Within r2SCAN, Nb_{Hf} in Mg2HfIn (P4/mmm) (substituted fraction x = 1/8) is found to have a density of states within about 0.4 eV of the Fermi level of 0.406 states/eV per atom. An ultrathin sheet of CoSI (C2/m) (1 monolayer) was studied in SCAN+rVV10, where its ionization potential equals 5.38 eV. Within HSE03, TaPtAl (F-43m) is found to have a calculated band gap of 1.05 eV. Within PBEsol, TiFeP(10-10) surface (P-62m) (15.3 Å slab) is found to have a work function of 3.77 eV. Within PBEsol, S_{O} in K3FeO2 (P4_12_12) (substituted fraction x = 1/8) is found to have a net spin moment of the cell of 12 μB and a largest spin moment on one atom of 2.516 μB. ordered Mg0.5Cd0.5Te (Cm) was studied in LDA, where its hole mass (harmonic mean over directions) equals 0.265 m_e. Within PBEsol, Ag substituting for Cu in Rb2CuCl2Br2 (P21/c) (1 in 4) (remark: doubtful: the k-mesh, or the interpolation on it, may be too coarse) is found to have a net spin moment of the cell of 0.000 μB and a largest spin moment on one atom of 0.000 μB. Within r2SCAN, MgHfNi2Bi2 (I-42d) is found to have a shear modulus (Hill average) of 57.24 GPa, a Young's modulus (Hill average) of 144.0 GPa, an elastic constant C11 of 182.8 GPa, an elastic constant C12 of 59.23 GPa and an elastic constant C13 of 56.39 GPa. Within r2SCAN+SOC, NbRu6Al5 (Immm) (remark: doubtful: it includes the strain energy of another functional's geometry) is found to have a formation energy of -0.74 eV/atom. Within PBEsol, In_{Pb} in CsNaPbF6 (P312) (x_In = 25%) is found to have a net spin moment of the cell of 1 μB and a largest spin moment on one atom of 0.148 μB. Within PET-MAD-S 1.6 (machine-learned potential), BaPd2Au4(1 0 0) surface (I4/mmm) (10.5 Å slab) is found to have a surface energy of 0.83 J/m2. MgZrNi2 (P4/mmm) was studied in optPBE-vdW, where its calculated band gap equals 0.00 eV. P substituting for O (next to 1 Nb and 2 Sc) in wolframite-type ScNbO4 (P2/c) (1 in 16) was studied in PBEsol, where its substitution energy equals 7.46 eV. The (100) surface of Ca2MgSe3 (Immm) (6.1 Å film) was studied in vdW-DF3-opt1, where its ionization potential equals 4.28 eV. CoPd4 (C2/m) was studied in HISS, where its spin polarisation near the Fermi level equals -56.55 % and its largest spin moment on one atom equals 2.450 μB. Within vdW-DF-C09, Cs2Po5(0 0 1) surface (C2/m) (10.6 Å slab) (remark: doubtful: it includes the strain energy of another functional's geometry) is found to have a surface energy of 0.31 J/m2.